Calculated properties

Formula & Symmetry & System & Functional & Result & experimental value \\
\hline
Fe & R$\bar{3}$m & (0001) slab, 3.9 Å thin film & AM05 & electron work function 4.95 eV & Fe (α, Im-3m): work function = 4.5 eV (thermionic) \\
NbMo$_{2}$SSe$_{5}$ & Cm & 2D sheet, 2L & r2SCAN+D3(BJ) & density of electronic states g(E) within roughly 0.2 eV on either side of the Fermi level 0.369 states/eV per atom & - \\